First-principles data

Crystal	System	Method	Minimum Ti–Ti distance within the cluster [Å]	Shortest distance to a surface O atom [Å]	net atomic charge summed over the cluster, Bader method [e]	net spin magnetization of the cluster by Hirshfeld partitioning [μ_B]	Cluster/support interaction energy with the isolated cluster kept at its adsorbed geometry (positive for attraction) [eV]
a 3-atom Ti cluster on bare MgO(100)	lowest heaped or upright form	r²SCAN+rVV10	2.14	1.96	-0.01	2.0	2.90